Computed values

Formula; System; Theory; Remark; Common logarithm of the zero-point-corrected back-reaction rate in s⁻¹ at 125 °C; Common logarithm of the zero-point-corrected back-reaction rate in s⁻¹ at 400 °C
dangling bond of a carbon antisite (top-layer silicon site, bonded to three carbon atoms) near the polar-face 4H-SiC–SiO2 interface of model 4; 0.9 Å into the 4H-SiC from interface 1, the Si face, (0001), of 4H-SiC against SiO2, total charge 0, reaction: C-H + H2O → C-OH + H2; r2SCAN + transition-state theory with a kT/h prefactor; "one path at one site in one model; the products have a lower arrangement; not checked against measurements"; -8.6; 0.4
O vacancy near the interface of Hf0.5Zr0.5O2 on SiO2 on Si(001); 4.6 Å into the amorphous Hf0.5Zr0.5O2 from interface 2, the first interface of SiO2 with Hf0.5Zr0.5O2, total charge +1, reaction: H in the O vacancy → the vacancy + H on a nearby anion; HISS + transition-state theory with a kT/h prefactor; "one path at one site in one model; an end point may not be fully relaxed; more than one step, with one saddle converged; the end differs between HSE06 and r2SCAN; not checked against measurements"; 5.7; 8.9
Si DB with Si_2O backbonding near the SiO2/Si(001) interface; 1.2 Å into the Si from interface 1, total charge 0, reaction: Si• + H2O → Si-OH + H; HISS + transition-state theory with a kT/h prefactor; "one path at one site in one model; the released atom ends up bonded, not free; an end point may not be fully relaxed; more than one step, with one saddle converged; not checked against measurements"; -3.3; 3.6
N-Si2Ga dangling bond near the polar Al0.25Ga0.75N/Si3N4 interfaces; 1.1 Å into the amorphous Si3N4 from interface 1, the metal face, (0001), of Al0.25Ga0.75N against Si3N4, total charge 0, reaction: N• + H2 → N-H + H; LC-ωPBE + transition-state theory with a kT/h prefactor; "one path at one site in one model; the released atom ends up bonded, not free; not checked against measurements"; -13.0; -2.2
vacant O site near the boundary between non-crystalline SiO2 and non-crystalline InGaZnO4 (model 2); 5.3 Å into the amorphous SiO2 from interface 2, total charge +1, reaction: among the atoms of Si-H-Si, a step that breaks O-Si and Si-H and forms Si-Si and O-H; HSE06 + transition-state theory with a kT/h prefactor; "one path at one site in one model; a more direct path may be much lower; an end point may not be fully relaxed; may include a change elsewhere in the stack; more than one step, with one saddle converged; the products have a lower arrangement; not checked against measurements"; -3.7; 3.3
an O vacancy near the interface of monoclinic HfO2(001) on amorphous SiO2; 6.0 Å into the amorphous SiO2 from interface 1, total charge 0, reaction: Si-Si + H2 → Si-H + H-Si; RPBE + transition-state theory with a kT/h prefactor; "one path at one site in one model; an end point may not be fully relaxed; not checked against measurements"; -16.0; -4.0
an O vacancy near the interface of Al2O3 on cation-terminated In0.5Ga0.5As(001); 0.1 Å into the In0.5Ga0.5As from interface 1, the upper cation-terminated (001) face of In0.5Ga0.5As against Al2O3, total charge +2, reaction: H in the O vacancy + H on a nearby anion → the vacancy + H2; HISS + transition-state theory with a kT/h prefactor; "one path at one site in one model; the products have a lower arrangement; not checked against measurements"; 10.4; 11.6
Si dangling bond back-bonded to two N and one O near the Si4O5N2/Si(001) interface; 4.1 Å into the amorphous Si4O5N2 from interface 1, total charge 0, reaction: Si-F + H2O → Si-OH + HF; r2SCAN+rVV10 + transition-state theory with a kT/h prefactor; "one path at one site in one model; an end point may not be fully relaxed; the path dips below its end; the products have a lower arrangement; not checked against measurements"; 3.4; 7.5
an O vacancy near the interface of GeO2 on Ge(001); 0.6 Å into the amorphous GeO2 from interface 1, total charge 0, reaction: Ge-Ge + HF → Ge-F + H-Ge; r2SCAN + transition-state theory with a kT/h prefactor; "one path at one site in one model; the bonds that change differ from those named; may include a change elsewhere in the stack; the products have a lower arrangement; not checked against measurements"; -8.3; 0.6
Si dangling bond (Si₂Ge back-bonds) near the interface of HfO2/SiO2 with Si0.75Ge0.25(001) strained to the Si lattice; 0.4 Å into the Si0.75Ge0.25 from interface 1, the upper (001) face of Si0.75Ge0.25 against SiO2, total charge 0, reaction: Si-H → bare Si + H in a nearby bond; HISS + transition-state theory with a kT/h prefactor; "one path at one site in one model; the products have a lower arrangement; the same calculation in HSE06 missed its lab check"; 4.2; 8.0
N dangling bond (backed by two Si) near the interface of nitrided SiO2 on Si0.75Ge0.25(110) strained to Si; 0.3 Å into the amorphous SiO2 from interface 2, total charge 0, reaction: N• + H2 → N-H + H; HISS + transition-state theory with a kT/h prefactor; "one path at one site in one model; the released atom ends up bonded, not free; not checked against measurements"; -4.8; 2.6
V_O near the orthorhombic Hf0.5Zr0.5O2(100)/amorphous SiO2 interface; 1.8 Å into the orthorhombic Hf0.5Zr0.5O2 from interface 2, total charge +1, reaction: H in the O vacancy → the vacancy + H on a nearby anion; HSE06 + transition-state theory with a kT/h prefactor; "one path at one site in one model; an end point may not be fully relaxed; may include a change elsewhere in the stack; not checked against measurements"; 2.7; 7.1
near-interface V_O, a-Al2O3 on bixbyite In2O3(001); 7.3 Å into the bixbyite In2O3 from interface 1, total charge 0, reaction: the O vacancy + H2 → 2 H on its cations; r2SCAN + transition-state theory with a kT/h prefactor; "one path at one site in one model; an end point may not be fully relaxed; may include a change elsewhere in the stack; not checked against measurements"; -3.3; 3.6
an In dangling bond (backed by two P and one O) near the interface of HfO2 on In-terminated InP(001); 0.9 Å into the InP from interface 2, the lower cation-terminated (001) face of InP against HfO2, total charge +1, reaction: In-H + H in a bond of the channel → bare In + H2; HSE06 + transition-state theory with a kT/h prefactor; "one path at one site in one model; the bonds that change differ from those named; the products have a lower arrangement; not checked against measurements"; -1.5; 4.6
a Ga dangling bond (backed by two As and one O) near the interface of Al2O3 on Ga-terminated GaAs(001); 0.8 Å into the GaAs from interface 1, the upper cation-terminated (001) face of GaAs against Al2O3, total charge 0, reaction: Ga-H + HF → Ga-F + H2; r2SCAN + transition-state theory with a kT/h prefactor; "one path at one site in one model; the products have a lower arrangement; not checked against measurements"; -5.5; 2.3
an O vacancy near the interface of amorphous HfO2 on amorphous InGaZnO4; 0.7 Å into the amorphous HfO2 from interface 2, total charge +2, reaction: H in the O vacancy + H on a nearby anion → the vacancy + H2; HISS + transition-state theory with a kT/h prefactor; "one path at one site in one model; not checked against measurements"; 8.8; 10.7
a regular O atom near the interface of amorphous Al2O3 on amorphous InGaZn4O7; 1.3 Å into the amorphous Al2O3 from interface 2, total charge +1, reaction: O-H → H on another O, sought towards the channel's middle; HSE06 + transition-state theory with a kT/h prefactor; "one path at one site in one model; the products have a lower arrangement; not checked against measurements"; 10.5; 11.7
nitrogen vacancy near the interface of (0001)-oriented GaN with Al2O3; 6.2 Å into the GaN from interface 2, the N face, (000-1), of GaN against Al2O3, total charge +2, reaction: H in the N vacancy → the vacancy + H on a nearby anion; HISS + transition-state theory with a kT/h prefactor; "one path at one site in one model; the products have a lower arrangement; not checked against measurements"; 1.2; 6.2
silicon dangling bond with two Si neighbors and one O neighbor, near the interface of a HfO2/SiO2 bilayer on Si(001); 0.5 Å into the Si from interface 4, the lower (001) face of Si against SiO2, total charge 0, reaction: Si-H + H2S → Si-SH + H2; r2SCAN+rVV10 + transition-state theory with a kT/h prefactor; "one path at one site in one model; the products have a lower arrangement; not checked against measurements"; 0.6; 5.9
regular network O atom close to the interface of amorphous Al2O3 on amorphous In3GaZn2O8; 6.7 Å into the amorphous In3GaZn2O8 from interface 2, total charge +1, reaction: O-H → H on another O, sought towards the channel's middle; HISS + transition-state theory with a kT/h prefactor; "one path at one site in one model; not checked against measurements"; 10.7; 11.9
O vacancy near the interface of SiO2 on Si-strained Si0.5Ge0.5(001); 0.9 Å into the Si0.5Ge0.5 from interface 1, total charge 0, reaction: Si-Si + H2 → Si-H + H-Si; HSE06 + transition-state theory with a kT/h prefactor; "one path at one site in one model; not checked against measurements"; -12.4; -1.8
regular network O atom close to the interface of amorphous HfO2 on amorphous InGa3Zn2O8; 5.5 Å into the amorphous HfO2 from interface 2, total charge +1, reaction: O-H → H on another O, sought towards the channel's middle; r2SCAN + transition-state theory with a kT/h prefactor; "one path at one site in one model; not checked against measurements"; 4.7; 8.3
N DB with two Si back bonds near the Si3N4/(001) Si interface; 1.6 Å into the amorphous Si3N4 from interface 2, total charge 0, reaction: N-H → bare N + H in a nearby bond; HSE06 + transition-state theory with a kT/h prefactor; "one path at one site in one model; the atom ends bonded to another, not bare; not checked against measurements"; 1.0; 6.1
regular O atom near the interface of amorphous Al2O3 on β-Ga2O3(-201); 2.6 Å into the amorphous Al2O3 from interface 2, total charge +1, reaction: O-H → H on another O, sought towards the channel's middle; HISS + transition-state theory with a kT/h prefactor; "one path at one site in one model; the products have a lower arrangement; not checked against measurements"; 4.0; 7.9
O-vacancy defect near the interface of an amorphous Al2O3 film on amorphous InGaZnO4; 2.0 Å into the amorphous Al2O3 from interface 2, total charge +2, reaction: H in the O vacancy + H on a nearby anion → the vacancy + H2; r2SCAN + transition-state theory with a kT/h prefactor; "one path at one site in one model; may include a change elsewhere in the stack; an end point may not be fully relaxed; not checked against measurements"; 2.8; 7.2
O-vacancy defect near the interface of an amorphous ZrO2 film on amorphous SiO2; 2.7 Å into the amorphous ZrO2 from interface 1, total charge +1, reaction: H in the O vacancy → the vacancy + H on a nearby anion; HISS + transition-state theory with a kT/h prefactor; "one path at one site in one model; the products have a lower arrangement; not checked against measurements"; 8.9; 10.8
a C dangling bond (backed by three Si) near the interface of Al2O3 on 4H-SiC(0001); 0.9 Å into the 4H-SiC from interface 2, the C face, (000-1), of 4H-SiC against Al2O3, total charge 0, reaction: C• + H2 → C-H + H; RPBE + transition-state theory with a kT/h prefactor; "one path at one site in one model; the released atom ends up bonded, not free; the products have a lower arrangement; no saddle lies above both ends; the same calculation in HSE06 missed its lab check"; 9.9; 11.4
an O vacancy near the interface of Al2SiO5 on GaN(0001); 5.0 Å into the amorphous Al2SiO5 from interface 1, the Ga face, (0001), of GaN against Al2SiO5, total charge +1, reaction: H in the O vacancy → the vacancy + H on a nearby anion; HSE06 + transition-state theory with a kT/h prefactor; "one path at one site in one model; the products have a lower arrangement; not checked against measurements"; 7.5; 10.0
V_N near the Si3N4/GaN interface on the polar faces of GaN; 3.9 Å into the GaN from interface 1, the Ga face, (0001), of GaN against Si3N4, total charge +1, reaction: the N vacancy + H2 → 2 H on its cations; r2SCAN + transition-state theory with a kT/h prefactor; "one path at one site in one model; not checked against measurements"; -14.0; -2.8
O-vacancy defect near the interface of an amorphous Al2O3 film on amorphous SiO2; 2.6 Å into the amorphous Al2O3 from interface 1, total charge +1, reaction: H in the O vacancy → the vacancy + H on a nearby anion; r2SCAN + transition-state theory with a kT/h prefactor; "one path at one site in one model; the products have a lower arrangement; not checked against measurements"; 8.8; 10.7
O-vacancy defect near the interface of an amorphous HfO2 film on amorphous In2O3; 1.3 Å into the amorphous In2O3 from interface 1, total charge +2, reaction: H in the O vacancy + H on a nearby anion → the vacancy + H2; HSE06 + transition-state theory with a kT/h prefactor; "one path at one site in one model; not checked against measurements"; 10.6; 11.8
an O vacancy near the interface of amorphous HfO2 on amorphous InGaZn4O7; 6.6 Å into the amorphous InGaZn4O7 from interface 2, total charge +1, reaction: H in the O vacancy → the vacancy + H on a nearby anion; r2SCAN + transition-state theory with a kT/h prefactor; "one path at one site in one model; an end point may not be fully relaxed; the products have a lower arrangement; not checked against measurements"; 3.8; 7.7